Task: estimate the LAK on r2SCAN geometries result for a Zn atom (bonded to 4 O at 1.94 to 2.05 Å) in Ga-Zn-O in the amorphous phase (Ga:Zn at. ratio 1:2) (defect-free, melt-quenched sample 5) (remark: such values missed their lab check; a learned potential made the glass).
Answer: ⁶⁷Zn C_Q 29.3 MHz